DFT results

## Y6PtI10 in P-1, triclinic
r2SCAN+rVV10 results
calculated band gap: 0.76 eV

## wurtzite zinc(II) oxide
DFT-r2SCAN results
hydrostatic piezoelectric coefficient: 0.1 pC/N
least principal strain coefficient in a field along the polar axis: -5.9 pC/N
largest piezoelectric shear coefficient: 16.7 pC/N
largest coupling of a shear thickness vibration: 14.5 %